interstitial C near the interface of Al2O3 on 4H-SiC(0001) (4.4 Å into the amorphous Al2O3 from interface 2, the C face, (000-1), of 4H-SiC against Al2O3, bonded to 1 Al + 2 O at charge +2, bonded to 3 Al + 1 O at charge -2) was studied in DFT-r2SCAN (remark: one site in one model; the glass itself may hold the carrier; includes a wider rearrangement of the stack; the defect moves or rebonds away from this site; the same calculation in HSE06 missed its lab check), where its transition level above valence band of 4H-SiC (-1/-2) equals 1.95 eV. A Ga atom (bonded to 4 O; 3.42 Å from the defect) at an O vacancy holding one H (charge +1; as H on metal; the missing O was bonded to 1 Ga and 3 Zn; nearest metals Zn at 1.7 Å, Zn at 2.0 Å, Ga at 2.1 Å, Zn at 2.9 Å and Ga at 3.4 Å) in amorphous GaZnO_x (Ga/Zn = 1/1) was studied in HSE06 on r²SCAN geometries (remark: such values missed their lab check; a learned potential made the glass), where its quadrupole coupling C_Q of ⁷¹Ga equals 13.7 MHz. the reaction Rh(acac)3* → Rh(acac)2* + acac* on Rh(211) predosed with 0.6 CH3 per nm² (1.78 nm² cell, acac: acetylacetonate) was studied in r²SCAN+rVV10//rev-vdW-DF2 (remark: the same calculation in rev-vdW-DF2 missed its lab check on clean surfaces' barriers; the energy of spin polarization is rev-vdW-DF2's; any barrier to entering the layer is left out; DFT didn't follow the whole path; the slab's lower magnetic state isn't used), where its energy of the transition state relative to the gas-phase reactant equals -2.60 eV. Within rev-vdW-DF2//r²SCAN+rVV10, the reaction N(surface) + H2O(g) + 1/2 H2(g) → O(surface) + NH3(g) on initially clean NbN(100) with 1.3 nm⁻² N exchanged for O (0.78 nm² cell) (remark: not checked against measurements; a rebuilt layer, which a real surface needn't reach) is found to have a mean reaction energy (from zero up to this coverage) of 0.12 eV.